Calculated properties

- isolated slab with 8 metal-atom layers built from bulk ferroelectric Pca21 ZrO₂ in the (101) orientation, polar axis c, with 3 H2O taken up on each face per 37 Å² cell: one-shot HSE06 on r²SCAN+rVV10 orbitals and geometries (remark: not checked against measurements; it may have no barrier to the lower form; sensitive to the arrangement of H; only metastable; the k-mesh can miss a band edge) surface ionization energy at the positive end of the polarization 5.17 eV, E_vac − E_VBM at the negative polar surface 7.65 eV, P+ surface electron affinity 0.96 eV, depth of the conduction band minimum below the vacuum level of the negative polar face 3.45 eV, computed bandgap energy (counting any surface states) 4.2 eV